1. amorphous oxide with a metal composition of In:Ga:Zn = 2:3:1, O atom (bonded to 1 In and 2 Ga; 2.82 Å from the defect) at an O vacancy with one H 4.2 Å away (charge -1; as H on metal; the missing O was bonded to 2 In and 2 Ga; the metals nearest to the vacant site are In at 1.6 Å, Zn at 1.8 Å, Ga at 1.9 Å, Ga at 3.1 Å and Ga at 3.6 Å): DFT-r2SCAN (remark: such values missed their lab check; a learned potential made the glass; it may ionize in a larger cell; metals trap two of the electrons, and in HSE06 such forms are almost never as stable as charge +1) oxygen-17 quadrupolar coupling C_Q 4.92 MHz, EFG asymmetry parameter η 0.38
2. amorphous InGaZnO4 with a low mass density of 5.53 g cm⁻³, O atom (bonded to 2 In and 1 Zn; 2.38 Å from the defect) at an O vacancy holding one H (charge -1; as H on metal; the missing O was bonded to 3 In and 1 Zn; nearest metals Zn at 2.1 Å, In at 2.3 Å, In at 2.5 Å, In at 2.5 Å and In at 2.8 Å): DFT-r2SCAN (remark: such values missed their lab check; a learned potential made the glass; it may ionize in a larger cell; metals trap two of the electrons, and in HSE06 such forms are almost never as stable as charge +1) oxygen-17 quadrupolar coupling C_Q 2.81 MHz, EFG asymmetry parameter η 0.77
3. In-Ga-O in the amorphous phase (In:Ga at. ratio 1:2), O atom (bonded to 3 Ga; 2.31 Å from the defect) at an O vacancy holding two H (charge 0; as two H on metals; the missing O was bonded to 2 Ga; nearest metals Ga at 1.7 Å, Ga at 1.9 Å, Ga at 2.6 Å, In at 3.4 Å and In at 3.5 Å): HSE06 on r2SCAN geometries (remark: such values missed their lab check; a learned potential made the glass; includes a lasting rearrangement of the glass) oxygen-17 quadrupolar coupling C_Q 4.83 MHz
4. Ga-Zn-O in the amorphous phase (Ga:Zn at. ratio 2:1), O atom (bonded to 2 Ga and 1 Zn; 3.09 Å from the defect) at an O vacancy holding two H (charge +2; as one H on metal and a hydroxyl; the missing O was bonded to 2 Ga and 1 Zn; nearest metals Ga at 1.7 Å, Zn at 2.0 Å, Ga at 2.5 Å, Zn at 2.9 Å and Ga at 3.1 Å): HSE06 on r2SCAN geometries (remark: such values missed their lab check; a learned potential made the glass; includes a lasting rearrangement of the glass) oxygen-17 quadrupolar coupling C_Q 5.64 MHz
5. amorphous Ga-Zn oxide (Ga:Zn = 5:1), O atom (bonded to 3 Ga; 3.46 Å from the defect) at an O vacancy holding one H (charge +1; as H on metal; the missing O was bonded to 3 Ga; nearest metals Ga at 1.7 Å, Ga at 1.8 Å, Ga at 2.6 Å, Ga at 3.3 Å and Ga at 3.4 Å): DFT-r2SCAN (remark: such values missed their lab check; a learned potential made the glass; includes a lasting rearrangement of the glass) oxygen-17 quadrupolar coupling C_Q 4.30 MHz, EFG asymmetry parameter η 0.07
6. In-Ga-O in the amorphous phase (In:Ga at. ratio 2:1), O atom (bonded to 2 In and 1 Ga at 1.86 to 2.07 Å), defect-free, quenched sample 8: LAK on r2SCAN geometries (remark: such values missed their lab check; a learned potential made the glass) oxygen-17 quadrupolar coupling C_Q 5.05 MHz
7. amorphous oxide with a metal composition of In:Ga:Zn = 1:4:1, O atom (bonded to 2 Ga and 1 Zn; 3.85 Å from the defect) at interstitial H (charge -1; as a hydroxyl; nearest metals Ga at 2.5 Å, Zn at 2.7 Å, In at 2.7 Å, Ga at 3.0 Å and In at 3.0 Å): HSE06 on r2SCAN geometries (remark: such values missed their lab check; a learned potential made the glass; it may ionize in a larger cell; metals trap two of the electrons, and in HSE06 such forms are almost never as stable as charge +1; includes a lasting rearrangement of the glass) oxygen-17 quadrupolar coupling C_Q 5.29 MHz
8. In-Ga-O in the amorphous phase (In:Ga at. ratio 1:5), O atom (bonded to 3 Ga; 3.91 Å from the defect) at interstitial H (charge +1; as a hydroxyl; nearest metals Ga at 2.4 Å, In at 2.6 Å, Ga at 2.7 Å, Ga at 2.9 Å and Ga at 3.0 Å): DFT-r2SCAN (remark: such values missed their lab check; a learned potential made the glass) oxygen-17 quadrupolar coupling C_Q 6.43 MHz, EFG asymmetry parameter η 0.32
9. amorphous oxide with a metal composition of In:Ga:Zn = 3:2:1, O atom (bonded to 3 In and 1 Ga; 3.60 Å from the defect) at interstitial H (charge -1; as H on metal; nearest metals Ga at 1.6 Å, Ga at 2.9 Å, In at 3.0 Å, Zn at 3.5 Å and Ga at 3.5 Å): HSE06 on r2SCAN geometries (remark: such values missed their lab check; a learned potential made the glass; usually not the lowest form at this charge) oxygen-17 quadrupolar coupling C_Q -1.54 MHz
10. In-Zn-O in the amorphous phase (In:Zn at. ratio 1:2), O atom (bonded to 1 In and 3 Zn; to 2 In and 2 Zn without the defect; 1.51 Å from the defect) at an O vacancy (charge +2; the missing O was bonded to 1 In and 3 Zn; nearest metals Zn at 1.9 Å, Zn at 2.3 Å, In at 2.3 Å, Zn at 2.6 Å and Zn at 2.9 Å): HSE06 on r2SCAN geometries (remark: such values missed their lab check; a learned potential made the glass; the sign means little, as η is near 1) oxygen-17 quadrupolar coupling C_Q 3.22 MHz
11. amorphous Ga-Zn oxide (Ga:Zn = 1:2), O atom (bonded to 3 Ga at 1.84 to 1.96 Å), defect-free, quenched sample 5: r2SCAN with semicore states (remark: such values missed their lab check; a learned potential made the glass) oxygen-17 quadrupolar coupling C_Q 4.24 MHz
12. Ga-Zn-O in the amorphous phase (Ga:Zn at. ratio 1:1), O atom (bonded to 2 Ga and 1 Zn; 3.33 Å from the defect) at an O vacancy holding two H (charge +2; as one H on metal and a hydroxyl; the missing O was bonded to 2 Ga and 1 Zn; nearest metals Ga at 1.5 Å, Zn at 2.4 Å, Ga at 2.5 Å, Zn at 3.1 Å and Zn at 3.3 Å): HSE06 on r2SCAN geometries (remark: such values missed their lab check; a learned potential made the glass) oxygen-17 quadrupolar coupling C_Q -4.50 MHz